Simulation summary

We ran B3LYP-D4/C-PCM on the first intermediate in the aqueous cleavage of the Si-N bond of Si(NH2)2(OH)-NHSiH3 (a cluster model of silicon nitride) by HF2⁻ (1 further explicit water, etchant at 1 mol/L, associative path; at this point: adduct) and found that its Si–N distance to the leaving group is 1.740 Å, its new Si–F bond length is 1.723 Å and its bond angle between the newly attached and departing groups is 90 °.

We ran B3LYP-D4/C-PCM on the second transition state in the aqueous cleavage of the Si-N bond of Si(OPO(OH)2)(OH)2-NHSiH3 (a cluster model of nitride in phosphoric acid) by H3PO4 with H3O⁺ (3 further explicit waters, etchant at 1 mol/L, its parts already together, associative path; at this point: Si-N breaks) and found that its Si–N distance to the leaving group is 2.641 Å and its imaginary frequency magnitude is 100 cm^-1.

We ran B3LYP-D4/C-PCM on intermediate 1 for H3O⁺-assisted hydrolytic cleavage of the Si-N bond of Si(NHSiH3)(NH2)2-NH2 (Si₃N₄ model cluster) in aqueous solution (3 further explicit waters, etchant at 1 mol/L, associative path; at this point: adduct) and found that its Si–N distance to the leaving group is 1.716 Å and its bond angle between the newly attached and departing groups is 88 °.

When the first intermediate in the aqueous cleavage of the Si-N bond of SiCl(OH)2-NHSiH3 (a cluster model of nitride with leftover Cl) by H2F3⁻ (3 further explicit waters, etchant at 1 mol/L, associative path; at this point: adduct) is calculated with B3LYP-D4/C-PCM, the Si–N distance to the leaving group is 1.713 Å, the new Si–F bond length is 1.703 Å and the bond angle between the newly attached and departing groups is 94 °.

When the third transition state in the aqueous cleavage of the Si-N bond of SiCl(OH)2-NHSiH3 (a cluster model of nitride with leftover Cl) by F⁻ with NH4⁺ (3 further explicit waters, etchant at 1 mol/L, its parts already together, associative path; at this point: H transfer) is calculated with B3LYP-D4/C-PCM, the Si–N distance to the leaving group is 2.044 Å and the imaginary frequency magnitude is 594 cm^-1.

When the second intermediate of Si–N bond scission in Si(CH3)(OH)2–NHSiH3 (SiCN cluster model) by HF2⁻ plus NH4⁺ in aqueous solution (3 further explicit waters, etchant at 1 mol/L, its parts already together, associative path; at this point: adduct) is calculated with B3LYP-D4/C-PCM, the Si–N distance to the leaving group is 2.173 Å, the new Si–F bond length is 1.700 Å and the bond angle between the newly attached and departing groups is 175 °.

We ran B3LYP-D4/C-PCM on the third reaction intermediate for water-induced, H3PO4-promoted rupture of the Si-N bond in a SiF3-NHSiF3 cluster representing silicon nitride, in aqueous solution (3 further explicit waters, etchant at 1 mol/L, associative path; at this point: adduct) and found that its Si–N distance to the leaving group is 1.983 Å.

We ran B3LYP-D4/C-PCM on TS2 of the aqueous SiF3-NHCH3 + F⁻ reaction (Si–N cleavage, cluster model of SiCN) (3 further explicit waters, etchant at 1 mol/L, associative path; at this point: Si-O forms) and found that its Si–N distance to the leaving group is 1.775 Å, its imaginary frequency magnitude is 63 cm^-1, its length of the partially formed Si-O bond is 2.400 Å and its entering group–reaction centre–leaving group angle is 84 °.

When the third activated complex formed as water breaks the Si–N bond of Si(NH2)(OH)2-N(SiH3)2 (a cluster mimicking silicon nitride) with the help of NH3 in an aqueous medium (3 further explicit waters, etchant at 1 mol/L, associative path; at this point: H transfer) is calculated with B3LYP-D4/C-PCM, the Si–N distance to the leaving group is 1.947 Å and the imaginary frequency magnitude is 502 cm^-1.

We ran B3LYP-D4/C-PCM on the first transition state for Si-N bond cleavage in the silicon nitride cluster model Si(NH2)3-NH2 by HF in water (no further explicit waters, etchant at 1 mol/L, associative path; at this point: Si-F forms and H transfer) and found that its Si–N distance to the leaving group is 1.866 Å, its imaginary frequency magnitude is 196 cm^-1, its length of the partially formed Si-F bond is 2.403 Å and its entering group–reaction centre–leaving group angle is 71 °.

When the transition state of the gas-phase silylation Rh(Me-amd)(CO)2 + Si2H6 → Rh(SiH3)(CO)2 + SiH3N(C(CH3)(NCH3))(CH3) (singlet path, step 1 of 2; Me-amd: N,N'-dimethylacetamidinate) is calculated with ωB97X-D3(BJ), the Si–N separation for the bond created by the reaction is 2.85 Å and the Mayer bond order for the silicon–nitrogen bond established in the course of the reaction is 0.00.

We ran B3LYP-D4/C-PCM on the ninth transition state in the aqueous cleavage of the Si-N bond of SiF2-NH in the ring SiF2NH(SiH2NH)3 (a cluster model of silicon nitride) by water (helped by H3PO4) (3 further explicit waters, etchant at 1 mol/L, associative path; at this point: Si-N breaks) and found that its Si–N distance to the leaving group is 2.455 Å and its imaginary frequency magnitude is 154 cm^-1.

We ran B3LYP-D4/C-PCM on the first intermediate in the aqueous cleavage of the Si-N bond of Si(OSiH3)3-NHSiH3 (a cluster model of silicon oxynitride) by HF2⁻ with NH4⁺ (3 further explicit waters, etchant at 1 mol/L, its parts already together, associative path; at this point: adduct) and found that its Si–N distance to the leaving group is 1.745 Å, its new Si–F bond length is 1.807 Å and its bond angle between the newly attached and departing groups is 88 °.

When the first activated complex formed as H3PO4 splits the silicon–nitrogen bond of SiF3-N(CH3)SiH3 (a cluster mimicking SiCN) in aqueous solution (3 further explicit waters, etchant at 1 mol/L, associative path; at this point: Si-O forms) is calculated with B3LYP-D4/C-PCM, the Si–N distance to the leaving group is 1.687 Å, the imaginary frequency magnitude is 111 cm^-1, the length of the partially formed Si-O bond is 2.352 Å and the entering group–reaction centre–leaving group angle is 81 °.

We ran B3LYP-D4/C-PCM on the second transition state of water-phase Si-N scission in the silicon nitride model Si(OH)2F-NHSiH3 by a HF2⁻/NH4⁺ etchant (3 further explicit waters, etchant at 1 mol/L, its parts already together, associative path; at this point: H transfer) and found that its Si–N distance to the leaving group is 1.809 Å and its imaginary frequency magnitude is 964 cm^-1.

We ran B3LYP-D4/C-PCM on the fourth intermediate in the aqueous cleavage of the Si-N bond of Si(NH2)F2-N(SiH3)2 (a cluster model of silicon nitride) by HF2⁻ with NH4⁺ (3 further explicit waters, etchant at 1 mol/L, its parts already together, associative path; at this point: adduct) and found that its Si–N distance to the leaving group is 1.988 Å.

We ran B3LYP-D4/C-PCM on the sixth intermediate in the aqueous cleavage of the Si-N bond of SiF2-NH in the ring SiF2NH(SiH2NH) (a cluster model of silicon nitride) by water (helped by H3PO4) (3 further explicit waters, etchant at 1 mol/L, associative path; at this point: adduct) and found that its Si–N distance to the leaving group is 2.110 Å, its new Si–O bond length is 1.648 Å and its bond angle between the newly attached and departing groups is 89 °.

We ran B3LYP-D4/C-PCM on the third transition state in the aqueous cleavage of the Si-N bond of Si(NHSiH3)F2-NHSiH3 (a cluster model of silicon nitride) by water (helped by NH3) (3 further explicit waters, etchant at 1 mol/L, associative path; at this point: H transfer) and found that its Si–N distance to the leaving group is 2.045 Å and its imaginary frequency magnitude is 749 cm^-1.

When the second transition state in the aqueous cleavage of the Si-N bond of SiF2-NH in the ring SiF2NH(SiH2NH) (a cluster model of silicon nitride) by F⁻ (3 further explicit waters, etchant at 1 mol/L, associative path; at this point: H transfer) is calculated with B3LYP-D4/C-PCM, the Si–N distance to the leaving group is 1.740 Å and the imaginary frequency magnitude is 450 cm^-1.

When Si(NH2)2(OH)-NHSiH3 + H3O⁺ (aq), TS3 of acid hydrolysis of Si-N, silicon nitride cluster model (2 further explicit waters, etchant at 1 mol/L, associative path; at this point: Si-O forms) is calculated with B3LYP-D4/C-PCM, the Si–N distance to the leaving group is 1.745 Å, the imaginary frequency magnitude is 70 cm^-1, the length of the partially formed Si-O bond is 2.304 Å and the entering group–reaction centre–leaving group angle is 179 °.

We ran B3LYP-D4/C-PCM on the first transition state in the aqueous cleavage of the Si-N bond of Si(NH2)3-NH2 (a cluster model of silicon nitride) by F⁻ (4 further explicit waters, etchant at 1 mol/L, associative path; at this point: Si-F forms) and found that its Si–N distance to the leaving group is 1.732 Å, its imaginary frequency magnitude is 142 cm^-1, its length of the partially formed Si-F bond is 2.251 Å and its entering group–reaction centre–leaving group angle is 81 °.

When the third transition state in the aqueous cleavage of the Si-N bond of Si(SiH3)(NH2)2-NHSiH3 (a cluster model of silicon-rich nitride) by HF with H3O⁺ (3 further explicit waters, etchant at 1 mol/L, its parts already together, associative path; at this point: Si-F forms and 2 H transfers) is calculated with B3LYP-D4/C-PCM, the Si–N distance to the leaving group is 1.747 Å, the imaginary frequency magnitude is 166 cm^-1, the length of the partially formed Si-F bond is 2.281 Å and the entering group–reaction centre–leaving group angle is 177 °.

We ran B3LYP-D4/C-PCM on TS-4 in the aqueous HF2⁻ etching of silicon nitride, modelled as Si-N bond cleavage in the SiF3-N(SiH3)2 cluster (6 further explicit waters, etchant at 1 mol/L, associative path; at this point: Si-N breaks) and found that its Si–N distance to the leaving group is 3.308 Å and its imaginary frequency magnitude is 54 cm^-1.

We ran B3LYP-D4/C-PCM on the aqueous first transition state for F⁻ cleavage of the Si-N linkage in Si(NH2)2(OH)-NHSiH3, a cluster representing silicon nitride (2 further explicit waters, etchant at 1 mol/L, associative path; at this point: Si-F forms) and found that its Si–N distance to the leaving group is 1.731 Å, its imaginary frequency magnitude is 159 cm^-1, its length of the partially formed Si-F bond is 2.219 Å and its entering group–reaction centre–leaving group angle is 82 °.

We ran B3LYP-D4/C-PCM on the third intermediate in the aqueous cleavage of the Si-N bond of Si(OSiH3)(NH2)2-NHSiH3 (a cluster model of silicon oxynitride) by water (helped by NH3) (3 further explicit waters, etchant at 1 mol/L, associative path; at this point: adduct) and found that its Si–N distance to the leaving group is 1.737 Å.

We ran B3LYP-D4/C-PCM on the fourth intermediate in the aqueous cleavage of the Si-N bond of Si(OSiH3)(NH2)2-NHSiH3 (a cluster model of silicon oxynitride) by H3PO4 with H3O⁺ (3 further explicit waters, etchant at 1 mol/L, its parts already together, associative path; at this point: adduct) and found that its Si–N distance to the leaving group is 1.758 Å.

When intermediate 2 for water attack cleaving the Si–N bond of SiF3–NHSiH3, a cluster model of silicon nitride, in aqueous solution (2 further explicit waters, in pure water, associative path; at this point: adduct) is calculated with B3LYP-D4/C-PCM, the Si–N distance to the leaving group is 1.749 Å.

We ran B3LYP-D4/C-PCM on the fourth intermediate in the aqueous cleavage of the Si-N bond of Si(NHSiH3)2(NH2)-NHSiH3 (a cluster model of silicon nitride) by acid hydrolysis with H3O⁺ (3 further explicit waters, etchant at 1 mol/L, associative path; at this point: adduct) and found that its Si–N distance to the leaving group is 2.036 Å, its new Si–O bond length is 1.656 Å and its bond angle between the newly attached and departing groups is 90 °.

When the second transition state in the aqueous cleavage of the Si-N bond of Si(OSiH3)(NH2)2-NHSiH3 (a cluster model of silicon oxynitride) by H3PO4 with H3O⁺ (3 further explicit waters, etchant at 1 mol/L, its parts already together, associative path; at this point: Si-O forms) is calculated with B3LYP-D4/C-PCM, the Si–N distance to the leaving group is 1.748 Å, the imaginary frequency magnitude is 75 cm^-1, the length of the partially formed Si-O bond is 2.636 Å and the entering group–reaction centre–leaving group angle is 77 °.

We ran ωB97X-D3(BJ) on the transition state of the gas-phase ligand exchange SiH(N(CH3)2)3 + SiH2Cl2 → SiHCl(N(CH3)2)2 + SiH2ClN(CH3)2 (singlet pathway) and found that its r_Si–N (forming bond) is 1.80 Å and its MBO of the forming Si–N bond is 0.86.

We ran B3LYP-D4/C-PCM on the first TS for cleaving the Si-N bond of a Si(NHSiH3)2(NH2)-NHSiH3 silicon nitride cluster with HF in the presence of H3PO4, in aqueous solution (3 further explicit waters, etchant at 1 mol/L, its parts already together, associative path; at this point: Si-F forms and H transfer) and found that its Si–N distance to the leaving group is 1.729 Å, its imaginary frequency magnitude is 63 cm^-1, its length of the partially formed Si-F bond is 2.649 Å and its entering group–reaction centre–leaving group angle is 75 °.

We ran B3LYP-D4/C-PCM on the third intermediate in the aqueous cleavage of the Si-N bond of Si(NH2)2(OH)-NH2 (a cluster model of silicon nitride) by HO2⁻ (keeping its O-O bond) (3 further explicit waters, etchant at 1 mol/L, associative path; at this point: adduct) and found that its Si–N distance to the leaving group is 2.074 Å.